Computed values

PBEsol predicts that the band of the N-H stretch of weakly hydrogen-bonded NH2 bonded to Hf and Si (one mode per cell) at the reacting site after the step N-H* + HfCl4 → N-HfCl3* + HCl on α-cristobalite SiO₂(101) at a coverage of 4.9 NH₂ nm⁻² (1.6 nm² supercell) (remark: not checked against measurements; one of several forms of this termination; the product may have lower forms; rough, from few k-points) has a sum of the two in-plane components of the infrared intensity per cell of 320 km/mol. r²SCAN+rVV10 predicts that the band of the Si-O stretch of O bonded to Mo and Si (one mode per cell) at the reacting site after the step MoO2Cl2 → MoO2Cl* + Cl* on unpassivated Si(100) reconstructed into asymmetric dimers with p(2×2) periodicity (1.2 nm² supercell) (remark: not checked against measurements; the product may have lower forms) has an IIR per cell (E ⊥ surface) of 24 km/mol. PBEsol predicts that the band of the bend of OH bonded to Ga and In (the lower in wavenumber of 2 such; one mode per cell) at the reacting site before the step O-H* + Si(OEt)4 → O-Si(OEt)3* + EtOH on amorphous InGaZnO4 with 6.9 OH per nm² (1.2 nm² cell) (remark: not checked against measurements; one small patch, and a learned potential made the glass; less sure, as it couples to atoms that were held; rough, from few k-points) has a sum of the two in-plane components of the infrared intensity per cell of 35 km/mol. r²SCAN+rVV10 gives the band of the antisymmetric deformation of CH3 bonded to Ga and Mo (the higher in wavenumber of 2 such; one mode per cell) at the reacting site after the step GaMe3 → GaMe2* + Me* on bare Mo(110) surface (1.1 nm² supercell) (remark: not checked against measurements; the product may have lower forms) an IIR per cell (E ⊥ surface) of 0.8 km/mol.